DFT results

formula  system  method  remark  result
O vacancy near the interface of amorphous HfO₂ on monolayer WS₂  1.1 Å into the amorphous HfO2 from interface 1, total charge +1, reaction: H in the O vacancy → the vacancy + H on a nearby anion  r²SCAN+rVV10 + transition-state theory with a kT/h prefactor  one path at one site in one model; a lower spin state wasn't relaxed; not checked against measurements  log10 of the zero-point-corrected forward rate per second (at 125 °C) -23.0; log10 of the zero-point-corrected forward rate per second (at 400 °C) -8.1; log10 of the zero-point-corrected reverse rate per second (at 125 °C) 5.5; log10 of the zero-point-corrected reverse rate per second (at 400 °C) 8.7
near-interface Si vacancy in a pseudomorphic Si₀.₇₅Ge₀.₂₅/Si(001) heterostructure  0.7 Å into the Si from interface 1, at a site bonded to 4 Si  DFT-HSE06  one site in one model  net spin moment (charge state -1) 1 μB; shortest distance across the vacancy, Si-Si (charge state -1) 2.72 Å; largest Hirshfeld spin of one atom, on Si (charge state -1) 0.26 μB
the reaction Rh(C2H4)(CO)2* → Rh(CO)2* + C2H4* on Al/Rh-terminated RhAl(110)  -  optB88-vdW//rev-vdW-DF2  this method puts whole depositions too far uphill  reaction energy (each species adsorbed separately) -0.07 eV
F solute at the Σ9 (221)[11̄0] STGB in fcc Rh  substitutional solute on the Rh site, 2.31 atoms nm⁻²  PBEsol + Landauer transport  the same calculation in r2SCAN missed its lab check on pure metals' clean boundaries; may not be converged  specific resistance added to the clean boundary's 0.057 fΩ m²; specific resistance 0.464 fΩ m²; mean electron reflection probability 51.0 %; Landauer conductance per area 1.099 ×10¹⁵ S/m²
sinoite (disilicon dinitride oxide)  vacancy on the silicon sublattice, total magnetization (μB): 0 for q = 0, 1 for q = -1, metastable minimum for q = 0  DFT-r2SCAN  a lower electronic state was found; one charge is never the lowest (negative U); such energies were too low in their lab check  vertical emission energy if radiative (electron capture at charge 0) 4.51 eV; vertical photoionization energy (hole release from charge 0) 1.12 eV
one Sc atom on free-standing graphene with a divacancy whose 4 rim atoms are each terminated by one H  adsorption minimum, periodically repeated 74-atom sheet  r²SCAN+rVV10  -  work function (on the atom's side) 3.45 eV
amorphous phase of In-Ga-Zn-O with 4:2:3 cation stoichiometry  Ga atom (bonded to 4 O; 3.99 Å from the defect) at interstitial H (charge +1; as a hydroxyl; nearest metals Zn at 2.4 Å, In at 2.5 Å, Zn at 2.6 Å, In at 2.7 Å and Ga at 3.0 Å)  LAK on r²SCAN geometries  such values missed their lab check; a learned potential made the glass; the sign means little, as η is near 1  quadrupole coupling C_Q of ⁷¹Ga 5.7 MHz
gas-phase dissociative ionization e⁻ + BCl2(NEtMe) → BCl(NEtMe) + Cl⁺ + 2 e⁻  -  ωB97M-V//ωB97X-D3(BJ)  not checked against measurements  thermochemical threshold energy at 0 K 18.24 eV
H₂S adsorbed on bare Ge(111), with adatoms and rest atoms (2×2)  non-dissociative adsorption, θ = 0.60 nm⁻²  r²SCAN+rVV10  at best metastable, as a reacted form is lower in r2SCAN+rVV10  shortest nonbonded distance from adsorbate S to surface Ge 3.71 Å; largest change in S-H bond length on adsorption 0.003 Å
a-HfO₂ with an OH site density of 6.7 sites/nm²  reaction Hf(NMe2)4 → HfC8H24N4(H)* (in which the surface's O-H bond parts, with what it took from the surface in brackets; Hf(NMe2)4 = tetrakis(dimethylamido)hafnium) at a full inhibitor layer of methanesulfonic acid (bound by MeSO3H + OH* → CH3SO3* + H2O; 4.2 per nm²), less one molecule per cell,, 1.19 nm² surface unit cell  rev-vdW-DF2//r²SCAN+rVV10  not checked against measurements; one patch of a glass that a learned potential made; the reference layer relaxed to a lower form  reaction energy (from the separated reactants to the adsorbed products) -0.87 eV
gaseous SiOF2  name: difluorooxosilicon  ωB97X-D3(BJ)  -  zero-point energy 0.264 eV
amorphous In-Ga-Zn oxide (In:Ga:Zn = 3:1:1)  O atom (bonded to 1 In, 1 Ga and 1 Zn at 1.84 to 2.21 Å), defect-free, quenched sample 3  DFT-r2SCAN  such values missed their lab check; a learned potential made the glass  quadrupole coupling C_Q of ¹⁷O 4.42 MHz; field-gradient asymmetry η 0.81